Simulation summary

Crystal & Case & Functional & Remark & Result \\
\hline
amorphous In-Ga-Zn oxide (In:Ga:Zn = 1:3:6) & O atom (neighbours Ga at 1.78 Å (which has 3 O), Ga at 1.85 Å (4 O), Zn at 2.10 Å (5 O); 3.04 Å from the defect) at an O vacancy (charge +1; the missing O was bonded to 1 Ga and 3 Zn; nearest metals Ga at 1.8 Å, Zn at 1.9 Å, Zn at 2.1 Å, Zn at 2.6 Å and Ga at 3.1 Å) & DFT-r2SCAN & a learned potential made the glass; this form is never the stable one in HSE06 & s-orbital spin population in the atom's PAW sphere 0.003 electrons; spin-up minus spin-down p occupancy of the atom's PAW sphere 0.046 electrons \\
amorphous In-Ga-Zn oxide (In:Ga:Zn = 1:1:2) & O atom (bonded to 1 Ga and 3 Zn at 1.90 to 2.09 Å), defect-free, quenched sample 3 & LAK on r²SCAN geometries & such values missed their lab check; a learned potential made the glass & ¹⁷O NMR quadrupolar coupling parameter C_Q -4.04 MHz \\
amorphous InGaZnO$_{4}$ quenched at 270 K/ps & nearest metal to an H on metal at an O vacancy holding one H (charge +1) & r²SCAN ΔSCF & not checked against measurements; a learned potential made the glass; without the cell's charged background, about 0.2 eV higher per unit of positive charge; some sites include a lasting rearrangement of the glass & mean Ga 2p core-level binding-energy shift over 14 Ga sites (relative to the Ga mean in the defect-free film) 0.03 eV; minimum Ga 2p core-level binding-energy shift over 14 Ga sites (relative to the Ga mean in the defect-free film) -0.74 eV; maximum ΔE$_{B}$(Ga 2p) over 14 Ga-occupied sites, referenced to the mean for Ga in the defect-free film 0.70 eV; ΔE$_{B}$(Ga 2p) averaged over the 9 sites with a first coordination shell of 3 O and 1 H, measured from the mean Ga value in the film without defects -0.06 eV; ΔE$_{B}$(Ga 2p) averaged over the 4 sites with a first coordination shell of 4 O and 1 H, measured from the mean Ga value in the film without defects 0.30 eV; mean Zn 2p core-level binding-energy shift over 8 Zn sites (relative to the Zn mean in the defect-free film) 0.23 eV \\
clean (100) surface of TiN & tetrakis(dimethylamido)hafnium adsorbed on a full inhibitor layer of butanal (bound by butanal → C4H7O* + ½ H2; 5.6 per nm²), less one molecule per cell,, surface cell area 1.78 nm² & rev-vdW-DF2//r²SCAN+rVV10 & not checked against measurements & E$_{ads}$ of the molecule (negative = bound) -0.66 eV \\
surface step CH$_{3}$N(CH$_{3}$)CHCN(CH$_{3}$)CH$_{3}$* + O* → CH$_{3}$N(CH$_{2}$)CHCN(CH$_{3}$)CH$_{3}$* + OH* on the (0001) face of cobalt & - & RPBE//rev-vdW-DF2 & - & activation energy E$_{a}$ (reference: reactants adsorbed separately) 1.45 eV \\
densified vitreous SiO$_{2}$ & one NO molecule, energetically preferred site in one glass model, centered 2.51 Å from the nearest atom of the unperturbed network, closest approach N–O at 2.57 Å, guest at rest & r²SCAN+rVV10 & the glass is a bond-switching model; the search can miss sites where the gas takes an electron or reacts & highest harmonic frequency of the guest (host atoms fixed) 1960 cm⁻¹; 2nd highest harmonic frequency from the guest-only partial Hessian 260 cm⁻¹; ω$_{harm}$ of the guest (3rd highest mode, fixed host) 220 cm⁻¹; rigid-host harmonic frequency ω of guest mode 4 (in descending order of frequency) 180 cm⁻¹; rigid-host harmonic frequency ω of guest mode 5 (in descending order of frequency) 90 cm⁻¹; rigid-host harmonic frequency ω of guest mode 6 (in descending order of frequency) 90 cm⁻¹ \\
sapphire (aluminium oxide) & aluminum-site platinum, 1E20 defects/cc, defect charge +1, free-carrier scattering off & r²SCAN + T-matrix and Boltzmann transport & this method missed its lab check on dopants that give free carriers; the defect's scattering is probably a little low & mean defect-induced phonon scattering rate at 2 THz 4.0 ns⁻¹; mean defect-induced phonon scattering rate at 3 THz 34 ns⁻¹; mean defect-induced phonon scattering rate at 4 THz 230 ns⁻¹; mean defect-induced phonon scattering rate at 6 THz 210 ns⁻¹; mean defect-induced phonon scattering rate at 8 THz 120 ns⁻¹; mean defect-induced phonon scattering rate at 12 THz 120 ns⁻¹ \\
gas-phase dissociation Mg(NH2)(OtBu)⁺ (rearranged) → Mg(NH2)⁺ + OtBu & - & ωB97M-V//ωB97X-D3(BJ) & not checked against measurements & ΔE of dissociation at 0 K 2.61 eV \\
P substituting for Ru at the coincidence interface of RuAl(110) with Si-terminated 3C-SiC(111) & solute coverage 1 atom per 1.64 nm², 13:20 coincidence cell, 16.1° rotation, SiC strained 0.8% and -1.3% & RPBE & the same calculation in r2SCAN missed its lab check; an idealized interface, with no sites tried inside the SiC; includes a transfer of charge that parted faces wouldn't have & Rice-Wang strengthening energy per solute atom (positive = strengthening, negative = embrittling), solute remaining on the SiC surface -1.80 eV \\
amorphous In-Ga-Zn oxide (In:Ga:Zn = 2:2:1) & Zn atom (bonded to 4 O at 1.93 to 2.05 Å), defect-free, quenched sample 5 & LAK on r²SCAN geometries & such values missed their lab check; a learned potential made the glass & zinc-67 quadrupolar coupling C_Q -11.6 MHz \\
clean copper (111) surface & reaction Hf(MeCp)2Me(OMe) → Hf(MeCp)2(OMe)* + Me* (Hf(MeCp)2Me(OMe) = methoxo(methyl)bis(methylcyclopentadienyl)hafnium) at a full inhibitor layer of butanethiol (bound by BuSH → C4H9S* + ½ H2; 6.1 per nm²), surface cell area 1.48 nm² & r²SCAN+rVV10 & not checked against measurements; a surface atom is drawn up, over an unknown barrier; from a constrained structure, not a true saddle & energy of the transition state with respect to the separated reactants 2.83 eV; activation barrier from the adsorbed state 3.38 eV; E$_{TS}$(inhibited) − E$_{TS}$(uninhibited), each at its best site 3.46 eV \\
the gas-phase dissociative electron attachment e⁻ + BEt2Cl → BEt2 + Cl⁻ & - & ωB97M-V//ωB97X-D3(BJ) & not checked against measurements & thermodynamic energy threshold E$_{thr}$ at 0 K 1.86 eV \\
amorphous phase of In-Ga-Zn-O with 2:1:1 cation stoichiometry & O atom (bonded to 2 In and 1 Ga; 3.38 Å from the defect) at interstitial H (charge -1; as H on metal; nearest metals In at 1.9 Å, In at 1.9 Å, In at 2.9 Å, Zn at 3.3 Å and Ga at 3.4 Å) & DFT-r2SCAN & such values missed their lab check; a learned potential made the glass; usually not the lowest form at this charge & ¹⁷O NMR quadrupolar coupling parameter C_Q 3.22 MHz; η$_{Q}$ 0.49 \\
reaction of [VO$_{2}$F(OH)]⁻ with HF in water to give [VO$_{2}$F$_{2}$]⁻ and H$_{2}$O & - & ωB97M-V/SMD//B3LYP-D4 with 12 explicit outer waters & not checked against measurements, and ωB97M-V/SMD's mean absolute error on binding constants is 1.8 log units & decimal logarithm of the equilibrium constant K at 25 °C 1.3; standard-state reaction Gibbs free energy (25 °C) -7.7 kJ/mol \\
12-formula-unit anatase TiO$_{2}$ cell containing 1 Mg_Ti and 1 oxygen vacancy (V_O) & minimum-energy configuration among those examined, at zero applied stress & DFT-PBEsol & the same calculation in r2SCAN+rVV10 missed its lab check; these methods wrongly put other TiO2 phases below rutile & ΔE$_{tot}$ w.r.t. the rutile-type phase -61.1 meV per formula unit \\
single Fe atom on suspended 1H-MoS$_{2}$ monolayer with three S-column vacancies surrounding a single ring & adsorption minimum, periodically repeated 75-atom sheet & HSE06+rVV10 on r²SCAN+rVV10 geometries & - & HOMO energy referenced to vacuum at the atom-bearing face -5.91 eV; energy of the lowest unoccupied state referenced to the atom-side vacuum level -5.04 eV \\
single adatom of Ru on the Ir(111) substrate capped with one pseudomorphic Pt layer & - & r²SCAN+rVV10 & not checked against measurements; the added element's arrangement is assumed & minimum activation energy for surface diffusion by hopping 0.150 eV \\
oxidative addition reaction [Cu(acac)] + H$_{2}$ → [CuH$_{2}$(acac)] in the gas phase & acac: acetylacetonate & PBE0-D3(BJ) on a saddle from the learned potential OrbMol-v2 & not checked against measurements; DFT didn't confirm this saddle & transition-state electronic energy relative to the separated reactants (triplet path, step 1 of 2) 227.6 kJ/mol; transition-state electronic energy relative to the separated reactants (triplet path, step 2 of 2) 279.7 kJ/mol \\
the gas-phase reaction TaEt5 + H2O → TaEt4(OH) + C2H6 & - & transition-state theory on r²SCAN-D4//PBE0-D3(BJ) & not checked against measurements; the barrier from the reactants' complex may be much higher & log10(k$_{obs}$/s⁻¹) under pseudo-first-order conditions, 100 Pa co-reactant, 200 °C 1.3; log10(k$_{obs}$/s⁻¹) under pseudo-first-order conditions, 100 Pa co-reactant, 300 °C 1.4; log10(k$_{obs}$/s⁻¹) under pseudo-first-order conditions, 100 Pa co-reactant, 400 °C 1.6 \\
clean (111) surface of platinum & one impact of a neutral 4 eV Xe atom, incident axis tilted 45° from the surface normal, two top-layer Pt atoms 1.31 and 1.61 Å off axis, slab T = 0 K & r²SCAN molecular dynamics & not checked against measurements; one trajectory, not a mean & final number of broken substrate bonds 0.00 \\
amorphous HfO$_{2}$ surface bearing 6.7 OH groups per nm² & reaction [C4H12NSi]* + Ru(tmm)(CO)3 → [C4H12NSi]Ru(tmm)(CO)2* + CO (Ru(tmm)(CO)3 = tricarbonyl(trimethylenemethane)ruthenium) at a full inhibitor layer of bis(dimethylamino)dimethylsilane (bound by SiMe2(NMe2)2 + H* → SiC4H12N* + C2H7N; 1.7 per nm²), less one molecule per cell,, surface cell area 1.19 nm² & rev-vdW-DF2//r²SCAN+rVV10 & not checked against measurements; one patch of a glass that a learned potential made & energy of the adsorbed products relative to the separated reactants 0.73 eV; ΔE$_{r}$ for non-interacting reactants going to non-interacting products 1.16 eV \\
free-standing 2H-WSe$_{2}$ monolayer with an adsorbed S atom & - & rev-vdW-DF2 & - & equilibrium charge state at midgap 0.00 e \\
amorphous RuO$_{2}$ film on Ru(0001) bearing 3.8 OH/nm² (model of the native oxide on Ru) & reaction O-H* + Ru(tmm)(CO)3 → O-Ru(CO)3(tmm·H)* (Ru(tmm)(CO)3 = tricarbonyl(trimethylenemethane)ruthenium) at a full inhibitor layer of acetic acid (bound by AcOH + OH* → C2H3O2* + H2O; 3.8 per nm²), less one molecule per cell,, surface cell area 1.57 nm² & r²SCAN+rVV10 & one patch of a glass that a learned potential made; other bonds change too; the reference layer relaxed to a lower form & interatomic distance between the reacting hydrogen and carbon atoms at the transition state 1.30 angstrom; interatomic distance between the reacting ruthenium and oxygen atoms at the transition state 3.22 angstrom; interatomic distance between the reacting oxygen and hydrogen atoms at the transition state 1.44 angstrom; interatomic distance between the reacting ruthenium and carbon atoms at the transition state 2.42 angstrom \\
fluorinated bixbyite In2O3(111), with 3.4 F per nm² & ligand transfer F* + SiHCl(CH3)2 → H* + SiFCl(CH3)2, which hands H to a top In atom (originally bonded to 3 O and 3 F), 1.78 nm² cell & RPBE//r²SCAN+rVV10 & not checked against measurements & reactant adsorption energy before reaction (negative means binding) 0.38 eV; energy change of reaction, separated reactants to products after desorption 0.04 eV; final-state energy before desorption, relative to the separated reactants 0.30 eV; desorption energy of the volatile product -0.26 eV \\
splitting of surface-bound BN into adsorbed boron and nitrogen atoms on Ni/Si-terminated NiSi(111) & - & harmonic transition-state theory on RPBE//rev-vdW-DF2 & the barrier may be far too high, as the path may not begin at the reactant's lowest pose & log10 of the rate constant of the forward reaction in s⁻¹ at 200 °C -2.4; log10 of the rate constant of the forward reaction in s⁻¹ at 300 °C 0.4; log10 of the rate constant of the forward reaction in s⁻¹ at 400 °C 2.3 \\
NiAl(110) + 8.7 O/nm² (adsorbed on the bare surface) & 0.92 nm² supercell & r²SCAN+rVV10 & a rebuilt layer, which a real surface needn't reach; from a provisional projection; r2SCAN+rVV10's magnetism here may be an artefact & pre-modification mean ICOHP of the back bonds to Al that survive, at surface Ni that becomes bonded to 1 added O -1.56 eV; average Ni-Al back-bond ICOHP after surface modification (unbroken bonds, surface Ni with 1 added O) -1.33 eV \\
the reaction RhCl(CO)* → RhCl* + CO* on Rh(111) & - & harmonic transition-state theory on optB88-vdW//rev-vdW-DF2 & the same calculation in rev-vdW-DF2 missed its lab check on barriers; an earlier saddle may be higher & log10 of the rate constant of the forward reaction in s⁻¹ at 200 °C 7.1; log10 of the rate constant of the forward reaction in s⁻¹ at 300 °C 8.1; log10 of the rate constant of the forward reaction in s⁻¹ at 400 °C 8.7; log₁₀(k_−1/s⁻¹), reverse step, per site with θ = 1 for each reacting adsorbate, T = 300 °C 12.2 \\
gas-phase dissociation GaH2(NEtMe) → GaH2 + NEtMe & - & B2GP-PLYP-D3(BJ)//ωB97X-D3(BJ) & not checked against measurements & D_0 3.49 eV \\
gas-phase ion-pair formation e⁻ + ZnCl(StBu) → ZnCl⁻ + StBu⁺ (rearranged) + e⁻ & - & B2GP-PLYP-D3(BJ)//ωB97X-D3(BJ) & not checked against measurements & thermodynamic energy threshold E$_{thr}$ at 0 K 7.63 eV \\
gas-phase insertion pathway from TaF$_{5}$ + SiH$_{2}$ to Ta(SiH$_{2}$F)F$_{4}$ & - & CCSD(T)//ωB97X-D3(BJ) & the same calculation in ωB97M-V missed its lab check on transition metals' reaction enthalpies & Δ$_{r}$H(298 K) -166.3 kJ/mol \\
gaseous BHFCl & name: chlorofluoroborane & CCSD(T)//ωB97X-D3(BJ) & not checked against measurements; the ion is at best metastable & adiabatic electron affinity (EA_a) -0.31 eV; anion vertical electron detachment energy (VEDE) 0.85 eV \\
alpha-antimony tritelluride & arsenic interstitial defect, growth conditions chosen to minimise the dopant's formation energy, As chemical potential 0 eV referenced to the element & r²SCAN+rVV10 with HSE06 band edges & an unsure finite-size correction; a lower state may be missing; not checked against measurements & formation energy at the VBM for charge state -1 1.97 eV; formation energy at the VBM for charge state -3 3.31 eV; formation energy ΔE$_{f}$ with the Fermi level at the center of the bandgap 1.75 eV \\